substitutional Zn on an Hf site near the amorphous HfO2/amorphous InGaZn4O7 interface, located 1.1 Å from interface 2 within amorphous HfO2, 6 O nearest neighbours, E_F at VBM(a-InGaZn4O7), μ referenced to hcp Zn, hcp Hf / DFT-HSE06 (remark: one site in one model; not converged with the cell's size; a hybrid's energy for a metal is a doubtful reference; not checked against measurements) / formation energy (q = -2) 11.46 eV
atomic H on the (110) facet of RhAl terminated by both Al and Rh, precovered with 5.9 AlCl per square nanometre, cell cross-section 1.01 nm^2 / optB88-vdW//rev-vdW-DF2 (remark: the same calculation in rev-vdW-DF2 missed its lab check on clean surfaces) / H2(g)-referenced formation energy 0.07 eV / change in adsorbate binding energy from the clean surface (positive = weakened, negative = strengthened) 0.51 eV
Rh(MeCp) adsorbed on Rh(100) / optB88-vdW//rev-vdW-DF2 (remark: the same calculation in rev-vdW-DF2 missed its lab check; a ligand is bound by another atom than usual; an adsorbate's ring lies on the surface, and has nearly left its metal) / ΔE_f (vs. Rh(s), CH4(g), H2(g)) 4.63 eV
O_i near the a-SiO2/a-InGaZnO4 interface, 5.7 Å into the amorphous InGaZnO4 from interface 1, bonded to 1 In + 1 O + 1 Zn at charge +2, bonded to 2 Ga + 1 In + 1 Zn at charge -2, Fermi level at the VBM of amorphous InGaZnO4, against O2 molecules / DFT-r2SCAN (remark: one site in one model; its depth differs with its charge; not checked against measurements) / formation energy (q = +1) 0.85 eV
atomic hydrogen adsorbed on the Si-terminated (111) surface of NiSi2 with 8.7 preadsorbed chlorine atoms per nm², cell cross-section 1.15 nm^2 / rev-vdW-DF2 (remark: this method missed its lab check on clean surfaces; the surface itself rearranges) / H2(g)-referenced formation energy -0.04 eV / change in adsorbate binding energy from the clean surface (positive = weakened, negative = strengthened) 0.24 eV
H_i near HfO2/In-terminated InAs(001), 1.8 Å into the InAs from interface 1, the upper cation-terminated (001) face of InAs against HfO2, bonded to 1 O at charge +1, bonded to 1 In at charge -1, Fermi level at the VBM of InAs, against H2 molecules / HISS (remark: one site in one model; not checked against measurements) / formation energy (q = 0) 1.50 eV / formation energy (q = -1) 1.93 eV
missing O atom near the interface of amorphous La2O3 with amorphous SiO2, 6.1 Å into the a-La2O3 layer from interface 1, bonded to 4 La, E_F at E_V(a-La2O3), reference: O2 molecules / DFT-HSE06 (remark: one site in one model; includes a wider rearrangement of the stack; not checked against measurements) / formation energy (q = 0) 6.06 eV / formation energy (q = -1) 10.01 eV
O interstitial near where Al2O3 meets the (0001) face of Al0.25Ga0.75N, 5.9 Å into the Al0.25Ga0.75N from interface 1, the Ga face, (0001), of Al0.25Ga0.75N against Al2O3, bonded to 1 Al + 3 Ga at charge +2, bonded to 1 Al + 2 Ga at charge -2, Fermi level at the VBM of Al0.25Ga0.75N, against O2 molecules / DFT-HSE06 (remark: one site in one model; not checked against measurements) / formation energy (q = 0) 1.38 eV / formation energy (q = -1) 4.92 eV
a Si vacancy near the interface of SiO2 on 4H-SiC(11-20), 0.7 Å into the 4H-SiC from interface 1, at a site bonded to 3 C + 1 O, Fermi level at the VBM of 4H-SiC, against Si / HISS (remark: one site in one model; the defect moves or rebonds away from this site; includes a wider rearrangement of the stack; not checked against measurements) / formation energy (q = +2) 0.93 eV / formation energy (q = +1) 2.54 eV / formation energy (q = 0) 6.11 eV
interstitial H near the interface of Al2SiO5 on GaN(0001), 2.5 Å into the amorphous Al2SiO5 from interface 1, the Ga face, (0001), of GaN against Al2SiO5, bonded to 1 O at charge +1, bonded to 1 Al + 1 Si at charge -1, Fermi level at the VBM of GaN, against H2 molecules / HISS (remark: one site in one model; not checked against measurements) / formation energy (q = +1) -3.05 eV / formation energy (q = 0) 2.64 eV
adsorbed Si(CH3)3 on the Al/Cu-terminated (001) facet of the η2 phase of CuAl (lattice parameters a > c > b) / rev-vdW-DF2 (remark: this method missed its lab check) / energy of formation from CH4(g), SiH4(g) and H2(g) 0.15 eV
copper interstitial close to the SiO2/Si3N4 interface, 0.5 Å into the amorphous SiO2 from interface 2, bonded to 2 N + 2 O at charge +2, bonded to 1 N + 1 O + 2 Si at charge -1, Fermi level at the VBM of amorphous Si3N4, against fcc Cu / DFT-HSE06 (remark: one site in one model; a hybrid's energy for a metal is a doubtful reference; not checked against measurements) / formation energy (q = +2) 0.19 eV / formation energy (q = 0) 3.26 eV
Cl on O's site in amorphous In-Ga-Zn oxide (In:Ga:Zn = 5:1:6), at an O site originally bonded to Ga at 1.87 Å, Zn at 2.02 Å, Zn at 2.10 Å, Zn at 2.14 Å, Fermi level at the conduction band minimum, against ½Cl2 and ½O2 / DD-PBE0 (remark: a learned potential made the glass; not checked against measurements; one site in one model; may include the glass's own relaxation; includes a lasting rearrangement of the glass) / defect formation energy, q = +1 0.95 eV
C interstitial near the Al2O3/4H-SiC(0001) interface, 3.1 Å into the amorphous Al2O3 from interface 1, the Si face, (0001), of 4H-SiC against Al2O3, bonded to 1 Al + 2 O at charge +2, bonded to 4 Al at charge -4, Fermi level at the VBM of 4H-SiC, against graphite / HISS (remark: one site in one model; its depth differs with its charge; not checked against measurements) / formation energy (q = +2) 1.35 eV / formation energy (q = +1) 2.70 eV
Al on Si's site near the interface of SiO2 on Si0.75Ge0.25(001) strained to Si, 1.3 Å into the amorphous SiO2 from interface 1, at a site bonded to 4 O, Fermi level at the VBM of Si0.75Ge0.25, against fcc Al and Si / DFT-r2SCAN (remark: one site in one model; not checked against measurements) / formation energy (q = -1) -0.35 eV
SiHI2 adsorbed on Si-terminated tetragonal WSi2(112) precovered with 4.0 N(CH3)2 per nm², 1.24 nm² cell / optB88-vdW//rev-vdW-DF2 (remark: the same calculation in rev-vdW-DF2 missed its lab check on clean surfaces) / energy of formation from HI(g), SiH4(g) and H2(g) -1.79 eV